Task: estimate the DFT-PBEsol result for Al at the Σ9 (221)[11̄0] symmetric tilt boundary in face-centred cubic Ir (segregant areal density 1.13 nm^-2) (remark: the same calculation in r2SCAN missed its lab check).
Answer: energy change on moving the solute from its most stable bulk Ir site to the most stable segregation site (negative if bound) -0.13 eV